Calculated properties

Formula	Case	Functional	Remark	¹⁷O quadrupole coupling C_Q (eQV_zz/h) [MHz]
a-InGaZnO4	O atom (bonded to 1 In and 3 Zn; 2.68 Å from the defect) at an O vacancy (charge 0; the missing O was bonded to 1 In and 3 Zn; nearest metals Zn at 1.6 Å, In at 1.7 Å, Zn at 1.8 Å, Zn at 2.8 Å and Zn at 3.3 Å)	HSE06 on r2SCAN geometries	such values missed their lab check; a learned potential made the glass; includes a lasting rearrangement of the glass	3.77